First-principles data

HISS predicts that a Si dangling bond (backed by three N) near the interface of Si3N4 on the polar faces of Al0.25Ga0.75N (5.1 Å into the amorphous Si3N4 from interface 2, the N face, (000-1), of Al0.25Ga0.75N against Si3N4, total charge +1, reaction: Si-H + H on an anion → bare Si + H2) (remark: one path at one site in one model; the H2 is bound to the site; not checked against measurements) has a transition state (TS) energy with the zero set at the non-interacting neutral dangling bond, gas-phase H2 and Al0.25Ga0.75N valence-band-edge hole of -1.89 eV and a final-state energy E_FS measured from the separated neutral dangling bond, gas-phase H2 and hole at the top of the Al0.25Ga0.75N valence band of -2.55 eV.
HSE06 predicts that an N DB with three Ga back bonds near the SiO2/Al0.25Ga0.75N interfaces on the polar faces (0.9 Å into the Al0.25Ga0.75N from interface 2, the N face, (000-1), of Al0.25Ga0.75N against SiO2, total charge +1, reaction: N-H + H on an anion → bare N + H2) (remark: one path at one site in one model; a lower spin state wasn't relaxed; not checked against measurements) has a transition state (TS) energy with the zero set at the non-interacting neutral dangling bond, gas-phase H2 and Al0.25Ga0.75N valence-band-edge hole of 0.34 eV.